First-principles data

- near-interface O vacancy in Al$_{2}$SiO$_{5}$/GaN(0001), 5.0 Å into the amorphous Al2SiO5 from interface 1, the Ga face, (0001), of GaN against Al2SiO5, total charge +1, reaction: H in the O vacancy → the vacancy + H on a nearby anion: r2SCAN meta-GGA (remark: one path at one site in one model; not checked against measurements) activation energy of the forward reaction 2.49 eV
- reaction Pt(cod)* → Pt(cyclo[CH2CH2CHCHCH2CHCHCH])* + H* on Si-terminated PtSi(011) (axes b < a < c), cod: 1,5-cyclooctadiene: harmonic transition-state theory on optB88-vdW//rev-vdW-DF2 (remark: the same calculation in rev-vdW-DF2 missed its lab check on barriers) log10(k$_{1}$/s⁻¹), forward step, T = 200 °C 2.2, log10(k$_{1}$/s⁻¹), forward step, T = 300 °C 3.9, log10(k$_{1}$/s⁻¹), forward step, T = 400 °C 5.2, log10 of the reverse reaction rate per site in s⁻¹ at unit coverages and 300 °C -1.1
- amorphous oxide of Ga and Zn in the atomic ratio 5:1, O atom (bonded to 3 Ga; 3.08 Å from the defect) at interstitial H (charge -1; as a hydroxyl; nearest metals Ga at 2.4 Å, Ga at 2.4 Å, Zn at 2.9 Å, Ga at 2.9 Å and Ga at 3.3 Å): r2SCAN meta-GGA (remark: not checked against measurements; a learned potential made the glass; metals trap two of the electrons, and in HSE06 such forms are almost never as stable as charge +1; without the cell's charged background, about 0.2 eV higher per unit of positive charge; with the core hole its sign may differ) initial-state oxygen 1s core-electron binding energy minus its mean value in the film without defects 0.24 eV, O 1s BE shift (initial state only, same atom, defective minus pristine) 0.45 eV
- gas-phase reaction P(NEtMe)3 → PH(NEtMe)2 + MeN=CHMe: transition-state theory on CCSD(T)//PBE0-D3(BJ) (remark: not checked against measurements) log10(k∞/s⁻¹) at 200 °C -16.6, log10(k∞/s⁻¹) at 300 °C -11.3, log10(k∞/s⁻¹) at 400 °C -7.6
- isolated Cu atom on defective free-standing ML 1T-SnS$_{2}$ (one V_S, upper S sublayer), where it lands from below: r2SCAN+rVV10 (remark: this method missed its lab check) height above the mid-plane of the sheet -1.89 Å
- gas-phase reaction Hf(CH3O)(MeCp)2(CH3) + Si(OH)(NH2)3 → Hf(OSi(NH2)3)(CH3O)(MeCp)2 + CH4, second reactant: a molecular model of a silanol on nitride; surface modeled: silicon nitride: ωB97M-V//ωB97X-D3(BJ) (remark: not checked against measurements) enthalpy of reaction at 298 K -185.1 kJ mol⁻¹, ΔG$_{r}$ at 1 bar and 100 °C -163.4 kJ mol⁻¹, ΔG$_{r}$ at 1 bar and 200 °C -156.3 kJ mol⁻¹, ΔG$_{r}$ at 1 bar and 300 °C -148.8 kJ mol⁻¹, ΔG$_{r}$ at 1 bar and 400 °C -141.1 kJ mol⁻¹
- Ge-Si bond breaking by HF(aq) in SiGe modeled as a Ge(SiH$_{3}$)$_{2}$F-SiH$_{3}$ cluster, 3 further explicit waters, etchant at 1 mol/L, associative path: ωB97M-V/SMD//B3LYP-D4 (remark: this method missed its lab check; in ωB97M-V/SMD it lies below a neighboring minimum, so is no barrier from that side) ΔG‡(TS1) vs. separated reactants (Ge–F formation + H transfer, 25 °C) 34.7 kJ mol⁻¹
- YAg2 [I4/mmm], r2SCAN structure: PBEsol + Boltzmann transport with a constant relaxation time (remark: the same calculation in r2SCAN missed its lab check on Hall coefficients for a constant mean free path) ordinary R$_{H}$ (B ∥ a, B → 0, 295 K) -3.62 ×10⁻¹⁰ m³/C, low-field ordinary Hall coefficient R$_{H}$ at 295 K for B ∥ c 1.04 ×10⁻¹⁰ m³/C, directionally averaged low-field Hall coefficient R$_{0}$ at T = 295 K -2.06 ×10⁻¹⁰ m³/C
- InGaZnO4 [P2/m], Mg on Zn's site next to Zn on Ga's site, Ga and Zn ordered in rows, charge 0, spin 1/2, about C1 symmetry: PBEsol on HSE06 geometries spin population summed over all Ga atoms -0.01 electrons, spin population summed over all In atoms 0.00 electrons, spin population summed over all Mg atoms 0.00 electrons, spin population summed over all O atoms 0.91 electrons, spin population summed over all Zn atoms 0.10 electrons
- Si$_{52}$N$_{56}$H$_{16}$ supercell representing Si-rich amorphous SiN:H with 13 at% H, reaction Si-Si + HF → Si-F + H-Si of one molecule with one Si-Si bond, at one 2.44 Å bond picked for a low product, with the attacked Si bonded to 3 N and 1 Si, and the leaving Si to 3 N and 1 Si at angles of 90°, 114° and 119° to the bond: r2SCAN+rVV10 (remark: this method missed its lab check on reaction energies; the glass is a bond-switching model) product-state energy with the free molecule plus empty glass as the zero of energy (negative = more stable) -1.79 eV
- loss of OH from GeF$_{2}$(OH) to give GeF$_{2}$ in the gas phase: PBE0-D3(BJ)//ωB97X-D3(BJ) (remark: not checked against measurements) bond dissociation energy (BDE) at 0 K 1.93 eV
- the gas-phase reaction TiCl3(OiPr) → TiHCl3 + Me2CO: r2SCAN-D4//PBE0-D3(BJ) (remark: not checked against measurements; the saddle lies below the separated products; a structure keeps a stray imaginary mode) enthalpy of activation at 298 K (one step) 206.5 kJ mol⁻¹
- rutile SnO$_{2}$ [P4$_{2}$/mnm], tungsten incorporated on the tin sublattice, net spin 0 μB at charge +2 and 1 μB at charge +1: DD-r2SCAN + one-dimensional multiphonon theory with HSE06 coupling (remark: such values missed their lab check badly, and real capture can be far faster) electron capture cross section by direct multiphonon emission at room temperature for the defect in charge state +2 1.2e-14 cm²
- wurtzite Al0.75Sc0.25N with Lu on 8.33% of the cation sites, stress-free, one quasi-random Al32Sc12Lu4N48 cell, uniform polarization reversal through the layered hexagonal structure: r2SCAN+rVV10 (remark: this method missed its lab check; real films switch at far lower fields) intrinsic coercive field from the maximum slope of the switching path, forward 15.6 MV/cm, backward intrinsic coercive field (maximum-slope estimate from the switching path) 13.9 MV/cm
- amorphous Si$_{3}$N$_{4}$ surface with 4.3 NH$_{2}$ and 4.3 NH groups per nm², as against an amorphous SiO$_{2}$ surface with 4.1 OH groups per nm², initial uptake of HfCl4 after the inhibitor (dimethylamino)trimethylsilane (100 Pa; a full layer wherever it stays), precursor at 10 Pa: transition-state theory on optB88-vdW//r2SCAN+rVV10 (no better than guessing on published processes) (remark: r2SCAN+rVV10 missed its lab check on sticking probabilities; first steps on ideal surfaces, not a film's selectivity; one patch of a glass that a learned potential made; the slab has a lower form; this approach missed its lab check on selectivity; uptake on Si3N4 may be too high; uptake on SiO2 may be too high) log10 of the ratio of the uptake rate on Si$_{3}$N$_{4}$ to that on SiO$_{2}$ at 150 °C 12.7, log10 of the ratio of the uptake rate on Si$_{3}$N$_{4}$ to that on SiO$_{2}$ at 250 °C 11.2
- hydroxylated monoclinic HfO2(-111), with 2.3 terminal OH and 2.3 bridging OH per nm², C atom (in C10H31N5Ta; bonded to 3 H and N; one of 10 alike) of reacted Ta(NMe2)5 (turned into C10H31N5Ta (with H from the slab, on Hf and O)), coverage 0.76 per nm²: r2SCAN+rVV10 (remark: other products may be lower) C–H bond length 1.10 Å, C–N bond length 1.45 Å, vertical distance above the highest heavy atom of the adsorbate-free surface 1.4 Å
- isolated F⁰–K⁰ atom pair, lowest electronic state found, positive if the K end is positive: scalar-relativistic r2SCAN electric dipole moment at an internuclear distance of 1.5 Å 3.02 D, electric dipole moment at an internuclear distance of 1.6 Å 4.09 D, electric dipole moment at an internuclear distance of 1.8 Å 5.85 D
- the gas-phase dissociative ionization e⁻ + GaMe(OSiMe3) → Ga(OSiMe3)⁺ + CH3 + 2 e⁻: ωB97M-V//ωB97X-D3(BJ) (remark: not checked against measurements) thermochemical threshold at 0 K 9.57 eV
- unsupported ultrathin film of rutile-phase TiO$_{2}$ (P42/mnm) consisting of 6 cation planes parallel to (100), 2×2 cell, with 1 × (O replaced by 2 F) on each face per 54 Å² cell: r2SCAN+rVV10 (remark: not checked against measurements) average bond length of 2-fold coordinated F at the surface with the higher vacuum level 2.00 Å, Bader charge averaged over F atoms bound to 2 cations on the face of higher vacuum level -0.72 e, average bond length of 2-fold coordinated O at the surface with the higher vacuum level 1.82 Å, Bader charge averaged over O atoms bound to 2 cations on the face of higher vacuum level -1.05 e, average bond length of 3-fold coordinated O at the surface with the higher vacuum level 2.05 Å, Bader charge averaged over O atoms bound to 3 cations on the face of higher vacuum level -1.25 e
- clean Cu(111) vs. amorphous SiO$_{2}$ with 4.1 OH/nm², initial uptake of tetrakis(dimethylamido)hafnium after the inhibitor acetic acid (100 Pa; a layer with a one-molecule gap in each cell wherever it stays), precursor at 10 Pa: transition-state theory on optB88-vdW//r2SCAN+rVV10 (no better than guessing on published processes) (remark: r2SCAN+rVV10 missed its lab check on sticking probabilities; first steps on ideal surfaces, not a film's selectivity; one patch of a glass that a learned potential made; the limits are for a further step that takes 1 s or no time; the slab has a lower form; this approach missed its lab check on selectivity; uptake on Cu(111) is rough; uptake on SiO2 is rough) log10 uptake-rate ratio, Cu(111) over SiO$_{2}$, at 150 °C (lower bound) -12.4, upper limit of the log10 uptake-rate ratio Cu(111)/SiO$_{2}$ at 150 °C -4.4
- (101) face of α-cristobalite (SiO$_{2}$) bearing 4.9 OCH$_{3}$ groups per square nanometer, reaction aniline → NHPh* + H* (by N-H scission, opening one of the surface's Si-O bonds), 1.63 nm² cell, gas at 10 Pa: transition-state theory on HSE06-D3(BJ)//r2SCAN+rVV10 (remark: r2SCAN+rVV10 missed its lab check on sticking probabilities; the product can fall back, so it assumes a further step that takes 1 s; with estimated vibrations) log10 of the net rate per site in s⁻¹ at 150 °C, ignoring competing reactions -25.4, log10 of the net rate per site in s⁻¹ at 250 °C, ignoring competing reactions -23.5, log10 of the net rate per site in s⁻¹ at 350 °C, ignoring competing reactions -22.2, log10 of the net rate per site in s⁻¹ at 450 °C, ignoring competing reactions -21.2
- bare RuAl(110), surface Al atom (bonded to 6 Ru and 3 Al, and to S of the adsorbate; level with the adsorbate-free surface's top heavy atom) beside intact adsorbed COS, coverage 1.00 per nm²: PBEsol ΔSCF on r2SCAN+rVV10 geometries (remark: its lab check passed, but had no case like this; its calibration, in a metal, may not carry over; at best metastable, as a reacted form is lower) Al 2p3/2 binding energy (referenced to the Fermi level, calibrated to one measured line) 72.19 eV
- clean (111) surface of rhodium, surface Rh atom (bonded to 12 Rh; 2.2 Å below the surface's top heavy atom; one of 16 alike): r2SCAN on r2SCAN+rVV10 geometries atoms-in-molecules (AIM) charge on Rh in the ground state 0.06 e, Bader atomic charge q(Rh) in the core-hole final state, hole charge counted -0.09 e
- gaseous Sb(NCO)3: PBE0-D3(BJ) interatomic distance between the central antimony atom and the nitrogen atom of the ligand 2.015 Å, IAO atomic charge at the Sb centre 1.38 e, central-atom Sb charge from Bader charge analysis 1.87 e